HI adsorbed on Ru(0001) precovered with 9.8 CO per nm², 1.02 nm² cell; rev-vdW-DF2 (remark: this method missed its lab check on clean surfaces; an adsorbed state may be short-lived); ΔΔE_ads vs. clean surface (positive = weaker binding): 0.15 eV
α-cristobalite SiO2(101) with 4.9 single silanols per nm², reaction O-Si(SiCl3)Cl2* + tBuOH → O-Si(SiCl3)Cl(OtBu)* + HCl (co-reactant's ligand exchange; following O-H* + Si2Cl6 → O-Si(SiCl3)Cl2* + HCl; the grafted Si is bonded to one O of the surface; SiCl3 = trichlorosilyl), 1.63 nm² cell; RPBE//r2SCAN+rVV10 (remark: r2SCAN+rVV10 missed its lab check on barriers; a higher saddle may lie on the way); energy barrier relative to the adsorbed reactants: 0.85 eV; E(TS) − E(separated reactants): 0.90 eV; back-reaction barrier from the surface-bound products: 0.83 eV; effective barrier with desorption included (largest climb from any state to a later one along the reaction path): 0.90 eV
amorphous Al3O3N, reaction Al-O + NH3 → Al-NH2 + H-O of one molecule with one Al-O bond, at one 1.78 Å bond picked for a low transition state and for a low product, with the attacked Al bonded to 4 O and 1 N, and the leaving O to 3 Al at angles of 131° and 134° to the bond; transition-state theory on r2SCAN+rVV10 (remark: not checked against measurements; a learned potential made the glass; other bonds change too; may be several orders of magnitude too high; the search is unsure in glasses with a metal; the attacked bond doesn't fully break; no tunnelling or back reaction); log10 of the reaction rate per bond in s⁻¹ at 25 °C, in equilibrium with the gas at 1 bar: -14.7
gaseous InCl2(NC4H8), name: dichloro(pyrrolidino)indium; binary-encounter-Bethe (BEB) theory on G0W0 levels//ωB97X-D3(BJ) (remark: not checked against measurements); total ionization cross section at an incident electron energy of 70 eV: 23.8 Å²; total ionization cross section at an incident electron energy of 100 eV: 23.2 Å²; total ionization cross section at an incident electron energy of 200 eV: 18.5 Å²; total ionization cross section at an incident electron energy of 500 eV: 10.9 Å²; total ionization cross section at an incident electron energy of 1000 eV: 6.67 Å²
PtAl2 (Fm-3m), dissolved W, rich limits set by the pure elements or spontaneous vacancies, ignoring other compounds; optB86b-vdW on r2SCAN geometries (remark: the same calculation in r2SCAN missed its lab check); activation energy for Al-vacancy-mediated diffusion at equilibrium under Pt-rich conditions, referenced to the most stable site: 2.55 eV; equilibrium activation energy for diffusion by the Al vacancy mechanism, relative to its most stable site (Al-rich limit): 4.43 eV
interstitial Ga near the a-SiO₂/a-InGaZnO₄ interface (model 2), 2.3 Å inside a-SiO₂ from interface 2, O coordination number 4 (q = +3) and 1 (q = +1); HSE06 (remark: one site in one model); total spin magnetization in charge state +1: 0.00 μ_B; d_min of the Ga atom (bond to O, q = +1): 2.049 Å; q_IAO(Ga), charge state +1: 0.52 e
surface reaction CH₂CCHNH* → CH₂CCHN* + H* over θ-CuAl₂(101) (Al/Cu termination); optB88-vdW//rev-vdW-DF2 (remark: not checked against measurements; the surface itself rearranges); ΔrE for separately adsorbed species: 0.29 eV
rearranged form of bare monoclinic HfO2(001), one impact of a neutral 25 eV Ar atom, incident along the normal, on a line that passes 1.65 Å from O 0.1 Å below the top and 1.17 Å from O 1.7 Å below the top, slab at 0 K; r2SCAN molecular dynamics (remark: not checked against measurements; one trajectory, not a mean); final count N_broken of broken slab bonds: 0.00
CH₃CH(CH₃)OH(ads) → CH₃C(CH₃)OH(ads) + H(ads) on Me-amd-precovered (2.5 nm⁻²) Rh(111), 1.57 nm² cell, Me-amd: N,N'-dimethylacetamidinate; optB88-vdW//rev-vdW-DF2 (remark: the same calculation in rev-vdW-DF2 missed its lab check on clean surfaces' barriers); energy barrier for the surface reaction from the adsorbed initial state: 1.19 eV
4H-SiC (P63mc), C on Si's site next to vanadium (V, which isn't a vacancy) on Si's site, 4H polytype, charge 0, spin 1/2, on the quasi-cubic site of Si and the quasi-cubic site of Si, about C1 symmetry; r2SCAN on HSE06 geometries; total spin population on the C atoms: -0.04 electrons; total spin population on the Si atoms: 0.07 electrons; total spin population on the V atoms: 0.97 electrons
In-Zn-O in the amorphous phase (In:Zn at. ratio 2:1), O atom (bonded to 2 In and 2 Zn; 2.84 Å from the defect) at an O vacancy (charge +2; the missing O was bonded to 4 In and 1 Zn; nearest metals In at 2.3 Å, In at 2.3 Å, Zn at 2.4 Å, In at 2.4 Å and In at 2.5 Å); HSE06 on r2SCAN geometries (remark: such values missed their lab check; a learned potential made the glass); C_Q(¹⁷O): 2.01 MHz
CaMgSi₂O₆ in non-crystalline form, one H2 molecule, at one cell's bottleneck, in a ring of 1 Mg, 4 Si and 5 O atoms, centred 1.88 Å from the nearest atom of the undisturbed glass, closest contact H to Mg 1.98 Å, at the transition state; r2SCAN+rVV10 (remark: a learned potential made the glass; bonds of the glass change; a lower path may be missing); maximum guest harmonic frequency in the frozen-host approximation: 4340 cm⁻¹; harmonic wavenumber ν̃ of the 2nd highest guest mode in a rigid glass matrix: 1060 cm⁻¹; harmonic vibrational frequency of the guest's 3rd highest mode with the glass atoms frozen: 1010 cm⁻¹; 4th highest guest harmonic frequency in the frozen-host approximation: 840 cm⁻¹; 5th highest guest harmonic frequency in the frozen-host approximation: 660 cm⁻¹
sapphire (aluminum(III) oxide), N_O-Va_O associate, spin magnetic moments of 0 and 1 μB in charge states +3 and +2, respectively, metastable in charge state +2; HSE06 (remark: it has rearranged away from the named sites); mass-weighted lattice relaxation ΔQ between the +3 and +2 charge states: 6.13 amu^½ Å; max. atomic displacement, +3/+2: 1.34 Å
cubic ordered Mg₀.₁₂₅Zn₀.₈₇₅Se (F-43m), Si_Mg, ordered alloy, at the chemical-potential limit that minimizes the defect formation energy, μ_Si = 0 eV and μ_Mg = -2.1 eV referenced to the elements; r2SCAN with HSE06 band edges (remark: not checked against measurements); formation energy (charge +2, Fermi level at VBM): -1.52 eV; formation energy (charge 0, Fermi level at VBM): 2.17 eV
NH₂/OH/NH-terminated a-Si₂N₂O (1.7, 3.4 and 3.4 groups/nm², respectively), etch step (*NH)2(*O)Si(OH) + H2O(g) + H2O(g) → (*NH)(*O)Si(OH)2 + *NH2 + H2O(g) (H2O breaking the Si-N back bond, with a second H2O as the proton's relay), site: Si, initial bonds: O 1.62 Å, O 1.66 Å, N 1.70 Å, N 1.73 Å, bond broken: 1.73 Å, cell area: 1.18 nm²; transition-state theory on RPBE//r2SCAN+rVV10 (remark: r2SCAN+rVV10 missed its lab check on barriers; its edge-sharing tetrahedra may be unusually reactive; one patch of a glass that a learned potential made; one site of one small amorphous model; the surface is metastable, as it has a lower form); log10 k (k in s⁻¹, reaction from the adsorbed state, 25 °C): -17.1; log10 k (k in s⁻¹, reaction from the adsorbed state, 250 °C): -5.2; log10 k (k in s⁻¹, reaction from the adsorbed state, 600 °C): 1.1
amorphous In-Ga-Zn-O (In:Ga:Zn = 3:2:1), In atom (with a share of the trapped electrons; neighbours O at 2.16, 2.16, 2.20 and 2.29 Å; nearest metal Ga at 2.91 Å; 1.46 Å from the defect) at an O vacancy (charge 0; the missing O was bonded to 2 In and 1 Ga; nearest metals In at 1.5 Å, In at 1.8 Å, Ga at 2.2 Å, In at 3.6 Å and Ga at 3.7 Å); r²SCAN (remark: such values missed their lab check, which had only other elements; a learned potential made the glass; the structure isn't a minimum in HSE06); QCC C_Q for In-115: 178 MHz; asymmetry parameter η of the electric field gradient tensor: 0.47
Si2CN4 (Aea2), Pb on C's site; G0W0@r2SCAN + r2SCAN relaxation energies (remark: spin-orbit coupling matters here, and is left out; the host's gap may be too narrow; not converged with the cell's size; not checked against measurements); (+/0) donor level above the valence band: 1.36 eV; (0/-) acceptor level above the valence band: 3.13 eV; (-/2-) double acceptor level above the valence band: 3.88 eV
fragmentation of surface-bound RuCl₂(CO)₃ into surface-bound RuCl₂(CO)₂ and CO on aluminum-terminated RuAl(100) with 14.9 predeposited aluminum atoms per square nanometer, cell cross-section 1.07 nm^2; r2SCAN+rVV10//rev-vdW-DF2 (remark: the same calculation in rev-vdW-DF2 missed its lab check on clean surfaces' barriers; the layer is metastable; only an estimate, as no saddle converged; further bonds break past the saddle); apparent activation energy relative to the gas-phase reactant: -4.01 eV; ΔEa,app (covered − clean), with gas-phase reference states: -0.10 eV
V_O–Cl complex near the o-Hf₀.₅Zr₀.₅O₂(100)/a-Al₂O₃ interface, 0.7 angstroms inside the Al₂O₃ (amorphous) from interface 1; r²SCAN (remark: one site in one model; not checked against measurements); chlorine binding energy (positive when bound, relative to the free atom) for a charge-conserving reaction at q = +1: 3.07 eV; binding energy (positive if bound) relative to a free Cl atom (Fermi level at the CBM of orthorhombic Hf0.5Zr0.5O2): 2.66 eV
cubic aluminium (Fm-3m), (111) cleavage through a layer of substitutional Ni on Al sites, nickel sheet concentration 3.63/nm², equivalent to 1 in every 4 primitive planar cells, neutral supercell, split at an interlayer distance of 2.30 Å; RPBE on rescaled r2SCAN geometries (remark: the same calculation in r2SCAN missed its lab check); E_seg per Ni atom (bulk → relaxed cleavage surface, negative values weaken cohesion): 0.14 eV; relative change in relaxed cleavage energy compared with the pristine crystal: 5.0 %
reaction HfH(cyclo[CCHCHCHCH])Cp(NH)* → HfH(cyclo[CCHCHCHCH])(NH)* + (Cp)* on Hf/N-terminated HfN(100); harmonic transition-state theory on optB88-vdW//rev-vdW-DF2 (remark: the same calculation in rev-vdW-DF2 missed its lab check on barriers; the saddle has no imaginary mode on a rigid slab; the barrier may be too low, as DFT didn't follow the whole path); log10 of the rate constant of the forward reaction in s⁻¹ at 200 °C: 2.7; log10 of the rate constant of the forward reaction in s⁻¹ at 300 °C: 4.3; log10 of the rate constant of the forward reaction in s⁻¹ at 400 °C: 5.5; common logarithm of the rate constant of the back reaction in s⁻¹ per site, at 300 °C and unit coverages: 4.6
a free-standing (011) film of 8 cation layers cut from polar orthorhombic (Pca21) ZrO2, polar axis c, with 1 × (O replaced by 2 Cl) on each face per 38 Å² cell, faces named by its polarization as cut; one-shot HSE06 on r2SCAN+rVV10 orbitals and geometries (remark: not checked against measurements; the film left that phase as it relaxed, and what it became depends on the search; the bare film is only metastable); substitution energy per O replaced with 2 Cl, relative to the clean slab, with HCl as reactant and H₂O as by-product (negative if exothermic): -2.422 eV
rutile TiO2 (P42/mnm), Tc on Ti's site, net spin 3 μB at charge -2 and 4 μB at charge -3; HISS (remark: a lower electronic state was found; the carrier changes its orbital on the way; depends on the cell's size; such barriers missed their lab check, and real ones can be far lower); Marcus barrier for conduction-band electron capture by the -2 charge state: 0.01 eV
clean (111) surface of copper, P atom (bonded to 3 N, and to Cu of the surface) of intact adsorbed P(NMe2)3, adsorbate coverage of 1.14 per nm²; RPBE ΔSCF on r2SCAN+rVV10 geometries (remark: not checked against measurements); core-level P 2p3/2 binding-energy shift (relative to P bonded to 3 N in gaseous P(NMe2)3, after adding the adsorbate-free surface's work function): 0.32 eV